Calculated properties

We ran SevenNet-0+D3(BJ) (machine-learned potential) on a neutral interstitial B atom in orthorhombic CaMn2NAs (Cmcm) (30-atom host supercell, chemical potentials taken from the elemental phases) and found that its formation energy is 0.94 eV.
When the neutral Se vacancy (site 6 of 7) in rhombohedral MgZn6Se7 (R3m) (42-atom host supercell, chemical potentials taken from the elemental phases) is calculated with DFT (PBEsol), the formation energy is 3.50 eV.
When a neutral interstitial H atom in tetragonal K2MgCl2I2 (I4/mmm) (35-atom host supercell, chemical potentials taken from the elemental phases) is calculated with r2SCAN+D4, the formation energy is 2.18 eV.
When neutral antisite Al on the Zr sublattice in trigonal Zr3IrRhNiAl3 (P3) (27-atom host supercell, chemical potentials taken from the elemental phases) is calculated with r2SCAN meta-GGA, the formation energy is 1.07 eV.
When the neutral Zn vacancy in trigonal Sc3Zn2Ga (P-3m1) (36-atom host supercell, chemical potentials taken from the elemental phases) is calculated with HSE06 hybrid DFT (remark: doubtful: it includes the strain energy of another functional's geometry), the formation energy is 1.60 eV.
We ran r2SCAN meta-GGA on neutral antisite Mg on the Zn sublattice (site 1 of 2) in orthorhombic MgZn2Te3 (Cmc2_1) (24-atom host supercell, chemical potentials taken from the elemental phases) and found that its formation energy is -0.94 eV.
We ran r2SCAN+rVV10 on the neutral Th vacancy in monoclinic Rb2ThCl2I4 (C2/m) (36-atom host supercell, chemical potentials taken from the elemental phases) (remark: doubtful: it includes the strain energy of another functional's geometry) and found that its formation energy is 10.01 eV.
When neutral antisite Sb on the As sublattice (site 2 of 3) in orthorhombic Ga6As5Sb (Pmm2) (24-atom host supercell, chemical potentials taken from the elemental phases) is calculated with DFT (PBEsol), the formation energy is 0.58 eV.
We ran PET-MAD-S 1.6+D3(BJ) (machine-learned potential) on a neutral interstitial H atom in monoclinic InAl7PAs7 (Cm) (32-atom host supercell, chemical potentials taken from the elemental phases) and found that its formation energy is 1.14 eV.
We ran HSE06 hybrid DFT on a neutral Al self-interstitial in monoclinic MnAl5 (P2_1/m) (in the aluminum-rich limit, using a cell of 36 atoms) (remark: doubtful: it includes the strain energy of another functional's geometry) and found that its formation energy is 1.50 eV.
We ran MACE-MPA-0 (machine-learned potential) on the neutral Ti vacancy (next to 10 Al and 2 Ti) in orthorhombic Ti2PtAl3 (Imma) (24-atom host supercell, chemical potentials taken from the elemental phases) and found that its formation energy is 2.21 eV.
We ran DFT-LDA on a neutral Y vacancy in Y2Ge3 (Immm) (25-atom cell, Y-rich) (remark: doubtful: it includes the strain energy of another functional's geometry) and found that its formation energy is 4.27 eV.
When the neutral Ag vacancy in monoclinic Sr6AgIn (C2/m) (32-atom host supercell, chemical potentials taken from the elemental phases) is calculated with HSE06 hybrid DFT (remark: doubtful: it includes the strain energy of another functional's geometry), the formation energy is 0.60 eV.
We ran DFT (PBEsol) on neutral antisite Cr on the Nb sublattice in tetragonal Nb2CrMn (P4/mmm) (32-atom host supercell, chemical potentials taken from the elemental phases) and found that its formation energy is 0.67 eV.
When neutral antisite Si on the Se sublattice (site 1 of 2) in monoclinic La6SiP2Se3 (C2/m) (36-atom host supercell, chemical potentials taken from the elemental phases) is calculated with DFT (PBEsol), the formation energy is 3.13 eV.
When the neutral Sn vacancy (site 1 of 6) in monoclinic Sn3Ge4 (Cm) (in the germanium-rich limit, using a cell of 42 atoms) is calculated with r2SCAN meta-GGA (remark: doubtful: a label or description may not fit the structure that was computed), the formation energy is 1.01 eV.
When neutral antisite Cl on the Br sublattice in tetragonal RbTlClBr (P4/mmm) (32-atom host supercell, chemical potentials taken from the elemental phases) is calculated with r2SCAN meta-GGA, the formation energy is -0.31 eV.
When a neutral Pd vacancy (site 4 of 4) in YNb2Pd9 (I4/mmm) (24-atom cell, from the pure elements) is calculated with MACE-MPA-0 (machine-learned potential), the formation energy is 1.75 eV.
When a neutral interstitial H atom in tetragonal Zr2PdZn2 (P4/mbm) (30-atom host supercell, chemical potentials taken from the elemental phases) is calculated with GAM (remark: doubtful: it includes the strain energy of another functional's geometry), the formation energy is -0.23 eV.
When a neutral O vacancy (site 2 of 4) in Mg5Zn3O8 (P2/m) (32-atom cell, from the pure elements) is calculated with r2SCAN+D4, the formation energy is 5.91 eV.
We ran DFT (PBEsol) on a neutral interstitial Kr atom in monoclinic PdCuP2O7 (C2) (33-atom host supercell, chemical potentials taken from the elemental phases) (remark: not the ground state; doubtful) and found that its formation energy is 1.68 eV.
We ran DFT (PBEsol) on the neutral Cd vacancy in tetragonal NaCdSb (P4/nmm) (24-atom host supercell, chemical potentials taken from the elemental phases) (remark: doubtful) and found that its formation energy is 0.79 eV.
We ran r2SCAN meta-GGA on neutral antisite Ta on the W sublattice in tetragonal TaWMo2 (P4/mmm) (32-atom host supercell, chemical potentials taken from the elemental phases) and found that its formation energy is -0.35 eV.
When the neutral C vacancy (site 1 of 2) in monoclinic Ta6CoC3S6 (C2/m) (32-atom host supercell, chemical potentials taken from the elemental phases) is calculated with HSE06 hybrid DFT (remark: doubtful: it includes the strain energy of another functional's geometry), the formation energy is 2.51 eV.
When the neutral Zn vacancy (site 1 of 2) in monoclinic SrAg6Zn6 (C2/m) (26-atom host supercell, chemical potentials taken from the elemental phases) is calculated with AM05 (remark: doubtful: it includes the strain energy of another functional's geometry), the formation energy is 1.50 eV.
When the neutral Ge vacancy in rhombohedral InSbGeTe4 (R3m) (28-atom host supercell, chemical potentials taken from the elemental phases) is calculated with DFT-LDA (remark: doubtful: it includes the strain energy of another functional's geometry), the formation energy is 1.14 eV.
We ran HSE06 hybrid DFT on a neutral Mo vacancy (site 1 of 3) in TiMo6CrN8 (P-1) (32-atom cell, from the pure elements) (remark: doubtful: it includes the strain energy of another functional's geometry) and found that its formation energy is 0.15 eV.
We ran MS0 on the neutral Sr vacancy (site 1 of 2) in trigonal Sr3Fe2GaO9 (P-3m1) (45-atom host supercell, chemical potentials taken from the elemental phases) (remark: doubtful: it includes the strain energy of another functional's geometry) and found that its formation energy is 7.88 eV.
When a neutral Ir self-interstitial in triclinic Sc5Ir3 (P-1) (in the scandium-rich limit, using a cell of 32 atoms) is calculated with r2SCAN meta-GGA, the formation energy is 1.77 eV.
We ran r2SCAN+rVV10 on neutral antisite Ir on the As sublattice in cubic IrAsTe (P2_13) (48-atom host supercell, chemical potentials taken from the elemental phases) (remark: doubtful: it includes the strain energy of another functional's geometry) and found that its formation energy is 2.93 eV.
We ran DFT (PBEsol) on a neutral Al vacancy (site 2 of 4) in Al3P2As (P-4m2) (48-atom cell, from the pure elements) (remark: doubtful: the cell, or its vacuum, may be too small for this result) and found that its formation energy is 4.15 eV.
We ran PET-OMAD-S (machine-learned potential) on a neutral B self-interstitial in beta-B3Si (in the boron-rich limit, using a cell of 32 atoms) and found that its formation energy is 3.10 eV.